We ran DFT-PBEsol on TiZr5C3 (R3) and found that its C33 is 212.3 GPa, its C44 is 19.88 GPa and its ν_VRH is 0.306.

We ran DFT-PBEsol on CaHf2Pt3 (P4/mmm) and found that its C33 is 184.4 GPa, its C44 is 32.95 GPa, its ħω_p (directional average) is 4.986 eV, its intraband plasma frequency ω_p (E ∥ ab) is 5.604 eV, its intraband plasma energy for polarisation parallel to the c axis is 3.432 eV and its direction-averaged ρλ is 11.54 10⁻¹⁶ Ω m².

We ran DFT-PBEsol on trigonal ordered ZnSe0.125Te0.875 (P3m1) and found that its C33 is 102.0 GPa, its C44 is 19.73 GPa, its ν_VRH is 0.298, its polycrystalline longitudinal sound velocity is 3.820 km s⁻¹, its transverse elastic wave velocity in the polycrystal is 2.048 km s⁻¹ and its elastic Debye temperature θ_D is 226.3 K.

When tetragonal RhCoPd2As2 (P-4m2) is calculated with DFT-PBEsol, the C33 is 333.5 GPa, the C44 is 23.30 GPa, the ν_VRH is 0.392, the polycrystalline longitudinal sound velocity is 4.887 km s⁻¹, the transverse elastic wave velocity in the polycrystal is 2.062 km s⁻¹ and the elastic Debye temperature θ_D is 285.9 K.

When tetragonal CaPdCuGa2 (I-4m2) is calculated with DFT-PBEsol, the C33 is 111.3 GPa, the C44 is 20.97 GPa, the ħω_p (directional average) is 6.077 eV, the intraband plasma frequency ω_p (E ∥ ab) is 6.113 eV, the intraband plasma energy for polarisation parallel to the c axis is 6.004 eV and the direction-averaged ρλ is 10.32 10⁻¹⁶ Ω m².

When tetragonal Co2NbSi2 (I4/mmm) is calculated with hybrid DFT (HSE06), the C33 is 413.9 GPa, the C44 is 118.4 GPa, the ν_VRH is 0.262, the polycrystalline longitudinal sound velocity is 7.550 km s⁻¹, the transverse elastic wave velocity in the polycrystal is 4.290 km s⁻¹ and the elastic Debye temperature θ_D is 613.7 K.

When rhombohedral CdZn3SeTe3 (R3m) is calculated with N12, the C33 is 86.80 GPa, the C44 is 19.53 GPa, the maximum zone-centre vibrational frequency of the computational cell is 179.4 cm-1, the ν_VRH is 0.301, the polycrystalline longitudinal sound velocity is 3.687 km s⁻¹ and the transverse elastic wave velocity in the polycrystal is 1.966 km s⁻¹.

We ran DFT-PBEsol on LaNiAl4Ge2 (R-3m) and found that its C33 is 163.1 GPa, its C44 is 51.98 GPa, its ν_VRH is 0.249, its polycrystalline longitudinal sound velocity is 5.756 km s⁻¹, its transverse elastic wave velocity in the polycrystal is 3.325 km s⁻¹ and its elastic Debye temperature θ_D is 410.7 K.

When hexagonal ZnMoN2 (P6_3/mmc) is calculated with DFT-PBEsol, the C33 is 481.5 GPa, the C44 is 61.27 GPa, the ν_VRH is 0.319, the polycrystalline longitudinal sound velocity is 7.258 km s⁻¹, the transverse elastic wave velocity in the polycrystal is 3.744 km s⁻¹ and the elastic Debye temperature θ_D is 586.4 K.

When rhombohedral Lu3S2 (R-3m) is calculated with hybrid DFT (HSE06), the C33 is 135.3 GPa, the C44 is 63.62 GPa, the ν_VRH is 0.223, the polycrystalline longitudinal sound velocity is 4.163 km s⁻¹, the transverse elastic wave velocity in the polycrystal is 2.486 km s⁻¹ and the elastic Debye temperature θ_D is 290.8 K.

When rhombohedral Sc2RhZn3 (R-3m) is calculated with DFT-PBEsol, the C33 is 199.5 GPa, the C44 is 67.04 GPa, the ħω_p (directional average) is 4.263 eV, the intraband plasma frequency ω_p (E ∥ ab) is 4.398 eV, the intraband plasma energy for polarisation parallel to the c axis is 3.979 eV and the direction-averaged ρλ is 10.86 10⁻¹⁶ Ω m².

When BaZrN2 (I-42d) is calculated with DFT-PBEsol, the C33 is 74.98 GPa, the C44 is 37.16 GPa, the ν_VRH is 0.353, the polycrystalline longitudinal sound velocity is 4.661 km s⁻¹, the transverse elastic wave velocity in the polycrystal is 2.220 km s⁻¹ and the elastic Debye temperature θ_D is 279.3 K.

When hexagonal Sc3CuIn2Al3 (P-62m) is calculated with DFT-PBEsol, the C33 is 130.4 GPa, the C44 is 76.53 GPa, the ν_VRH is 0.273, the polycrystalline longitudinal sound velocity is 5.462 km s⁻¹, the transverse elastic wave velocity in the polycrystal is 3.050 km s⁻¹ and the elastic Debye temperature θ_D is 380.0 K.

We ran HISS on hexagonal YPd2Al3 (P6/mmm) and found that its C33 is 268.9 GPa, its C44 is 77.94 GPa, its ν_VRH is 0.246, its polycrystalline longitudinal sound velocity is 6.062 km s⁻¹, its transverse elastic wave velocity in the polycrystal is 3.520 km s⁻¹ and its elastic Debye temperature θ_D is 448.6 K.

We ran DFT-PBEsol on tetragonal BaMgRh2N2 (P4/mmm) and found that its C33 is 596.9 GPa, its C44 is 10.25 GPa and its ν_VRH is 0.339.

When tetragonal SrTi2Ir3 (P4/mmm) is calculated with DFT-PBEsol, the C33 is 276.2 GPa, the C44 is 57.37 GPa, the ν_VRH is 0.299, the polycrystalline longitudinal sound velocity is 4.378 km s⁻¹, the transverse elastic wave velocity in the polycrystal is 2.344 km s⁻¹ and the elastic Debye temperature θ_D is 303.6 K.

When NiCo2Ga3 (P4/mmm) is calculated with DFT-PBEsol, the C33 is 207.7 GPa, the C44 is 113.8 GPa, the ν_VRH is 0.346, the polycrystalline longitudinal sound velocity is 5.509 km s⁻¹, the transverse elastic wave velocity in the polycrystal is 2.671 km s⁻¹ and the elastic Debye temperature θ_D is 394.7 K.

When tetragonal LaFeGa5 (P4/mmm) is calculated with hybrid DFT (HSE06) (remark: not the ground state; doubtful), the C33 is 158.0 GPa, the C44 is 58.50 GPa, the ν_VRH is 0.230, the polycrystalline longitudinal sound velocity is 4.848 km s⁻¹, the transverse elastic wave velocity in the polycrystal is 2.871 km s⁻¹ and the elastic Debye temperature θ_D is 357.7 K.

We ran DFT-PBEsol on tetragonal Sc3RuCu2 (P4/mmm) and found that its C33 is 158.8 GPa, its C44 is 53.02 GPa, its ħω_p (directional average) is 5.123 eV, its intraband plasma frequency ω_p (E ∥ ab) is 4.924 eV, its intraband plasma energy for polarisation parallel to the c axis is 5.499 eV and its direction-averaged ρλ is 9.857 10⁻¹⁶ Ω m².

When MgCd4S2Se3 (R3m) is calculated with Hartree-Fock, the C33 is 90.82 GPa, the C44 is 17.11 GPa, the ν_VRH is 0.327, the polycrystalline longitudinal sound velocity is 4.159 km s⁻¹, the transverse elastic wave velocity in the polycrystal is 2.110 km s⁻¹ and the elastic Debye temperature θ_D is 229.4 K.

When trigonal HfMo2SiC4 (P3m1) is calculated with hybrid DFT (HSE06), the C33 is 322.0 GPa, the C44 is 68.27 GPa, the ν_VRH is 0.338, the polycrystalline longitudinal sound velocity is 6.547 km s⁻¹, the transverse elastic wave velocity in the polycrystal is 3.237 km s⁻¹ and the elastic Debye temperature θ_D is 464.4 K.

When trigonal MoZnInF6 (P312) is calculated with DFT-PBEsol, the C33 is 35.24 GPa, the C44 is 10.46 GPa, the max. atomic spin moment m_s is 1.916 μ_B, the ν_VRH is 0.360, the polycrystalline longitudinal sound velocity is 3.467 km s⁻¹ and the transverse elastic wave velocity in the polycrystal is 1.621 km s⁻¹.

When tetragonal Mg3BN3 (P4/mmm) is calculated with DFT-PBEsol, the C33 is 271.3 GPa, the C44 is 21.07 GPa, the ν_VRH is 0.313, the polycrystalline longitudinal sound velocity is 8.232 km s⁻¹, the transverse elastic wave velocity in the polycrystal is 4.298 km s⁻¹ and the elastic Debye temperature θ_D is 650.7 K.

When trigonal Ti3S4Te2 (P-3m1) is calculated with r2SCAN+rVV10, the C33 is 40.26 GPa, the C44 is 11.74 GPa and the ν_VRH is 0.234.